Formula	Space group	System	Theory	Result
1T-titanium(IV) selenide	#164	(0001) facet	the study of adsorption in BEEF-vdW (on RPBE's structures)	BEEF-vdW ensemble standard deviation of the OOH adsorption energy 0.28 eV
Ba2Ti3Nb4O18	P21/c	-	r²SCAN	density 5.21 g/cm^3; energy relative to competing phases -3 meV per atom; cohesive energy (E_coh) 6.71 eV/atom
Li2Ge2O5	Ccc2	-	HSE	calculated minimum direct band gap 5.48 eV; calculated energy gap including spin-orbit interaction 5.33 eV
barium lanthanum telluride (BaLa5Te8)	#82	-	GGA-PBEsol	average volume per atom 31.8 Å³ per atom